crystal  space group  theory  mean electron mass [m_e]
magnesium tungsten oxide (MgWO4)  C2/c, No. 15  rev-vdW-DF2  2.38
ordered Hg0.5Zn0.5Se0.25Te0.75  P3m1, No. 156  HSE06  0.05
Ga5InSe2S4  Cm, No. 8  rVV10  0.12
Bi2SrBa3S  Immm, No. 71  SOGGA  0.20